| crystal | system | theory | remark | electric quadrupole coupling constant C_Q of the O-17 nucleus [MHz] |
|---|---|---|---|---|
| InGaZnO4 (amorphous, low density, 5.24 g/cm³) | O atom (bonded to 2 Ga and 1 Zn; 3.26 Å from the defect) at interstitial H (charge +1; as a hydroxyl; nearest metals Zn at 2.4 Å, Zn at 2.5 Å, In at 2.7 Å, Ga at 3.5 Å and In at 3.6 Å) | HSE06 on r2SCAN geometries | such values missed their lab check; a learned potential made the glass | 4.00 |